Computed values

HSE06 gives the Sc–Sc complex (Sc_Mg–Sc_Mg) in magnesium oxide (space group No. 225) (charge +1, spin 1/2, about D2h symmetry) a net spin on all the Mg atoms of 0.04 electrons, a net spin on all the O atoms of 0.18 electrons and a net spin on all the Sc atoms of 0.79 electrons.